r²SCAN with HSE06 band edges predicts that B-site Si in Ba2Mg(BO3)2 (R-3m) (in the growth that favours it most) has a formation energy at the VBM for charge state +1 of -1.05 eV.
r²SCAN with HSE06 band edges predicts that Nb on Hf's site in BaHfSi3O9 (P-6c2) (in the growth that favours it most) has a formation energy at the VBM for charge state +1 of -3.93 eV, a formation energy at the VBM for charge state 0 of 0.39 eV and a formation energy at the VBM for charge state -1 of 5.86 eV.
r²SCAN with HSE06 band edges gives Ti on Nb's site in Sr4Nb2O9 (P63/m) (in the growth that favours it most) (remark: further charges may be stable) a formation energy at the VBM for charge state +1 of 0.30 eV, a formation energy at the VBM for charge state 0 of 1.75 eV and a formation energy at the VBM for charge state -1 of 3.12 eV.
r²SCAN with HSE06 band edges predicts that N-site C in zincblende aluminum nitride (in the growth that favours it most) has a formation energy at the VBM for charge state +3 of 0.97 eV.
r²SCAN with HSE06 band edges predicts that a Hf-on-Zr antisite in HfZrO4 (HZO) (P21) (in the growth that favours it most) (remark: further charges may be stable) has a formation energy at the VBM for charge state 0 of 0.01 eV.
r²SCAN with HSE06 band edges gives F-site O in ZnTiF6 (zinc hexafluorotitanate) (R-3) (in the growth that favours it most) a formation energy at the VBM for charge state +2 of -0.95 eV.
r²SCAN with HSE06 band edges gives a Nb vacancy in Li4TaNb3O12 (R3) (site 3a at 0 0 0.86, in the growth that favours it most) a formation energy at the VBM for charge state +2 of 3.26 eV, a formation energy at the VBM for charge state +1 of 5.08 eV, a formation energy at the VBM for charge state 0 of 6.30 eV and a formation energy at the VBM for charge state -1 of 8.67 eV.
r²SCAN with HSE06 band edges predicts that the N self-interstitial in In3AlN4 (Cm) (in equilibrium with the phases into which the crystal would decompose) has a formation energy at the VBM for charge state +3 of 1.05 eV and a formation energy at the VBM for charge state +2 of 0.68 eV.
r²SCAN with HSE06 band edges gives O-site N in LaAgOTe (P4/nmm) (in the growth that favours it most) a formation energy at the VBM for charge state 0 of 2.07 eV and a formation energy at the VBM for charge state -1 of 2.10 eV.
r²SCAN+rVV10 with HSE06 band edges predicts that Y-site Mn in Y2Se3 (yttrium(III) selenide) (Fddd) (site 16g at 0.12 0.12 0.04, in the growth that favours it most) has a formation energy at the VBM for charge state +1 of 0.40 eV and a formation energy at the VBM for charge state 0 of 0.83 eV.
r²SCAN with HSE06 band edges predicts that O-site Cl in Zn2SnO4 (zinc orthostannate) (Cmmm) (site 4g at 0.25 0 0, in the growth that favours it most) (remark: further charges may be stable) has a formation energy at the VBM for charge state +1 of -0.98 eV.
r²SCAN with HSE06 band edges gives O vacancy in CaP4O11 (Cmce) (site 16g at 0.13 0.15 0.6, in the growth that favours it most) (remark: further charges may be stable) a formation energy at the VBM for charge state +2 of -2.43 eV.
r²SCAN with HSE06 band edges gives K on Ba's site in BaZn2O3 (Immm) (in the growth that favours it most) (remark: further charges may be stable) a formation energy at the VBM for charge state +1 of 1.87 eV and a formation energy at the VBM for charge state 0 of 1.01 eV.
r²SCAN with HSE06 band edges gives the Ti self-interstitial in Sr5Ti2N6 (C2/c) (in the growth that favours it most) (remark: further charges may be stable) a formation energy at the VBM for charge state +4 of -3.24 eV, a formation energy at the VBM for charge state +3 of -1.64 eV and a formation energy at the VBM for charge state +2 of 0.21 eV.
r²SCAN with HSE06 band edges gives Ge-site Sb in Sn3GeO8 (Immm) (in the growth that favours it most) (remark: further charges may be stable; Its formation energy is below zero at every Fermi level, so either the crystal takes up this defect in bulk, or a competing phase that would limit it isn't listed) a formation energy at the VBM for charge state 0 of -0.12 eV.
r²SCAN with HSE06 band edges predicts that O-site C in corundum-type indium oxide (R-3c) (in the growth that favours it most) has a formation energy at the VBM for charge state +2 of -0.21 eV.